Calculated properties

At the LDA level, ordered In0.5Al0.5S0.75Se0.25 (Pm, no. 6) (-1.5% equibiaxial strain in (010)) (remark: doubtful) shows an electron effective mass of 0.38 m₀.
According to PBE+D3(BJ), Cd2ZnCl6 (P-3m1) (+4.5% uniaxial strain along [11-20]) has an electron effective mass of 0.38 m₀.
According to GFN1-xTB (tight binding), a freestanding sheet of tungsten molybdenum sulfide (W2MoS6) (in-plane strain: +1%, biaxial) has an electron effective mass of 0.45 m₀.
According to PBE+D3(BJ), Bi2Se3 (Pnma) (-1% biaxial strain in the (100) plane) (remark: doubtful) has an electron effective mass of 0.17 m₀. Experimentally, unstrained Bi2Se3 (trigonal, R-3m) has an electron mass of 0.15 m_e (density-of-states).
According to GGA-PBEsol, ordered Ba0.5Sr0.5TiO3 (P4/mmm, no. 123) (+3% equibiaxial strain in (001)) has an electron effective mass of 0.59 m₀.
At the GGA-PBE level, ZrSiO4 (Pmma) shows an electron effective mass of 0.99 m₀.
At the GGA-PBE level, barium scandium tantalum oxide (Ba2ScTaO6) (Amm2, no. 38) shows an electron effective mass of 0.75 m₀.
According to GGA-PBEsol, ordered ZnS0.8Se0.2 (R3m, no. 160) has an electron effective mass of 0.15 m₀.